Computed values

| Compound | Space group | System | measured | Functional | Result |
|---|---|---|---|---|---|
| cristobalite-type aluminium phosphate | I4̄ | - | AlPO4 (phase not stated): density 2.59 g/cm³ (288 to 298 K) | PBE | a 5.092 Å; c lattice constant 7.456 Å; volumetric mass density 2.095 g cm⁻³; mean nearest-neighbor separation 1.573 Å |
| Zr₂CN | R3̄m | - | - | PBEsol | a 3.264 Å; c lattice constant 16.00 Å; volumetric mass density 7.036 g cm⁻³; mean nearest-neighbor separation 2.305 Å; minimum first-shell coordination distance d_min of C 2.302 Å; d_max from C to its first coordination shell 2.302 Å |
| CoNiSi₄ | R3̄m | +2% biaxial strain parallel to (101̄0) | - | PBEsol | a 3.743 Å; c lattice constant 37.81 Å; volumetric mass density 4.909 g cm⁻³; mean nearest-neighbor separation 2.294 Å; minimum first-shell coordination distance d_min of Co 2.275 Å; d_max from Co to its first coordination shell 2.343 Å |
| CoTi₂ | Fm3̄m | - | - | PBEsol | a 5.713 Å; volumetric mass density 5.510 g cm⁻³; mean nearest-neighbor separation 2.474 Å |
| V2Se5 | I4/mmm | at 6 GPa | - | r2SCAN | a 6.545 Å; c lattice constant 9.113 Å; volumetric mass density 4.226 g cm⁻³; mean nearest-neighbor separation 2.247 Å; minimum first-shell coordination distance d_min of V 2.154 Å; d_max from V to its first coordination shell 2.317 Å |
| Pb₃ZrTi₂O₉ | P4mm | - | - | PBE | a 3.924 Å; c lattice constant 13.99 Å; volumetric mass density 7.341 g cm⁻³; mean nearest-neighbor separation 2.038 Å; minimum first-shell coordination distance d_min of Zr 1.934 Å; d_max from Zr to its first coordination shell 2.073 Å |
| Sc₅GaN₆ | P4/mmm | -1% biaxial strain parallel to (001) | - | PBEsol | a 3.115 Å; c lattice constant 13.36 Å; volumetric mass density 4.849 g cm⁻³; mean nearest-neighbor separation 2.184 Å; minimum first-shell coordination distance d_min of N 2.159 Å; d_max from N to its first coordination shell 2.271 Å |
| Sc₃Al₂N₅ | C2/m | +1.5% biaxial strain parallel to (100) | - | r2SCAN | a 10.21 Å; unit cell dimension b 3.126 Å; c lattice constant 7.641 Å; volumetric mass density 4.094 g cm⁻³; mean nearest-neighbor separation 2.086 Å; minimum first-shell coordination distance d_min of N 2.045 Å |